Computed values

We ran rev-vdW-DF2 on the reaction NiCp(NO)* → Ni(cyclo[CCHCHCHCH])(NO)* + H* on Ni/Si-terminated NiSi(111) precovered with 1.9 (Cp) per nm² (in-plane cell area 1.54 nm²) (remark: this method missed its lab check on clean surfaces' barriers; the clean surface's cell may differ in width) and found that its TS energy shift, covered minus clean surface, gas-referenced is -0.09 eV. When the reaction CH3OH* → CH3O* + H* on Ru(10-15) precovered with 2.4 Me-amd per nm² (1.69 nm² cell, Me-amd: N,N'-dimethylacetamidinate) is calculated with r²SCAN+rVV10//rev-vdW-DF2 (remark: the same calculation in rev-vdW-DF2 missed its lab check on clean surfaces' barriers; the clean surface's cell may differ in width), the TS energy shift, covered minus clean surface, gas-referenced is 0.56 eV. We ran RPBE//rev-vdW-DF2 on the dissociation of adsorbed HCOOH into HCOO* and H* on Ir(211) bearing 1.6 hexafluoroacetylacetonate per nm² (1.82 nm² cell, hfac: hexafluoroacetylacetonate) (remark: the clean surface's cell may differ in width) and found that its TS energy shift, covered minus clean surface, gas-referenced is -0.05 eV. When SiH2I2* → SiH2I* + I* on Ru/Si-terminated CsCl-type RuSi(110) with 7.2 Cl/nm² preadsorbed (in-plane cell area 0.97 nm²) is calculated with optB88-vdW//rev-vdW-DF2 (remark: the same calculation in rev-vdW-DF2 missed its lab check on clean surfaces' barriers; the surface itself rearranges; only an estimate, as no saddle converged; it binds differently on the clean surface; the clean surface's value is doubtful), the TS energy shift, covered minus clean surface, gas-referenced is 1.12 eV. When the reaction HCOOH* + Br* → HCOO* + HBr* on Mo(321) precovered with 6.3 Br per nm² (1.11 nm² cell) is calculated with optB88-vdW//rev-vdW-DF2 (remark: the same calculation in rev-vdW-DF2 missed its lab check on clean surfaces' barriers; the layer rearranges into a higher form than its reference, and a lower one may exist; it binds differently on the clean surface), the TS energy shift, covered minus clean surface, gas-referenced is 1.63 eV. When MoO2Cl2(ads) → MoOCl2(ads) + O(ads) on Si-terminated tetragonal MoSi2(112), N(CH3)2-precovered at 4.0 nm⁻² (in-plane cell area 1.24 nm²) is calculated with rev-vdW-DF2 (remark: this method missed its lab check on clean surfaces' barriers; the surface itself rearranges), the TS energy shift, covered minus clean surface, gas-referenced is 0.19 eV. We ran RPBE//rev-vdW-DF2 on the reaction Pt(CH2CHCH2)2* → Pt(CH2CHCH2)(CH2CHCH)* + H* on Si-terminated PtSi(011) (axes b < a < c) precovered with 15.8 Si per nm² (1.58 nm² cell) (remark: the surface itself rearranges; the layer rearranges into a higher form than its reference, and a lower one may exist; the search may have missed a lower arrangement of the layer; it binds differently on the clean surface) and found that its TS energy shift, covered minus clean surface, gas-referenced is 1.44 eV. When the splitting of surface-bound SiH2Cl2 into surface-bound SiHCl2 and H on the Co/Si-terminated (100) face of CoSi already carrying 3.4 CO adsorbates per square nanometer (in-plane cell area 1.17 nm²) is calculated with r²SCAN+rVV10//rev-vdW-DF2 (remark: the same calculation in rev-vdW-DF2 missed its lab check on clean surfaces' barriers; the slab's lower magnetic state isn't used; the clean surface's value is doubtful), the TS energy shift, covered minus clean surface, gas-referenced is -0.10 eV. We ran rev-vdW-DF2 on the reaction Rh(acac)(cod)* → Rh(cyclo[CH2CH2CHCHCH2CHCHCH])(acac)* + H* on Rh(111) precovered with 15.9 Zn per nm² (1.57 nm² cell, acac: acetylacetonate, cod: 1,5-cyclooctadiene) (remark: this method missed its lab check on clean surfaces' barriers; it binds differently on the clean surface) and found that its TS energy shift, covered minus clean surface, gas-referenced is 2.71 eV.